| compound | space group | theory | net magnetic moment μ [Bohr magnetons per atom] |
|---|---|---|---|
| AgBrI | P-1 | DFT-LDA | 0.00 |
| PdSeF | P42/mmc | r2SCAN+rVV10 | 0.00 |
| FMoO₃Rb | P2₁/m | DFT (r2SCAN) | 0.00 |
| TaNbS | P4/nmm | r2SCAN+rVV10 | 0.00 |
| NbO2Br | Pnma | r2SCAN+D4 | 0.00 |
| Al₃Ir₄Mg | Cmmm | DFT (r2SCAN) | 0.00 |
| NbRhTe₂ | Cmce | r2SCAN+rVV10 | 0.00 |
| As₂BaInLi | P3m1 | hybrid DFT (HSE06) | 0.00 |
| B₄F₁₆Li₃Na | P2/m | DFT (PBEsol) | 0.00 |
| GeNbZr | I4/mmm | DFT (r2SCAN) | 0.00 |
| BiISr | I4/mmm | DFT (PBEsol) | 0.00 |
| tantalum dihydride (TaH₂) | R3m | DFT (r2SCAN) | 0.00 |
| MgSe₂ | Pnnm | r2SCAN+rVV10 | 0.00 |
| Ag2TeBr6 | R-3 | r2SCAN+D4 | 0.00 |
| LiIrSb | P4/nmm | DFT (r2SCAN) | 0.00 |
| monoclinic NaSbS2 | C2/c | vdW-DF-cx | 0.00 |
| GeSi₉ | I-4m2 | hybrid DFT (HSE06) | 0.00 |
| rock-salt potassium chloride | Fm-3m | r2SCAN+rVV10 | 0.00 |
| BrClGe | Pmn2₁ | optB88-vdW | 0.00 |
| HfI₄Zr | P2₁/m | r2SCAN+rVV10 | 0.00 |
| CaGa₂H₂Sb | P1 | DFT (r2SCAN) | 0.00 |
| AlRh₂Si₂ | P-3m1 | DFT (r2SCAN) | 0.00 |
| BHgO₃Zn | Cm | r2SCAN+rVV10 | 0.00 |
| CaHgB4O8 | P-1 | DFT (r2SCAN) | 0.00 |